DFT results

Mg₄PdAg₃ in P4/mmm by r²SCAN -> absorption cross section per unit volume of a small sphere in water from 400 to 700 nm 18 μm²/μm³, absorption cross section per unit volume of a small sphere in water from 700 to 1350 nm 1.9 μm²/μm³
CaCu₆Zn₆ in Immm by r²SCAN -> absorption cross section per unit volume of a small sphere in water from 400 to 700 nm 19 μm²/μm³, absorption cross section per unit volume of a small sphere in water from 700 to 1350 nm 1.8 μm²/μm³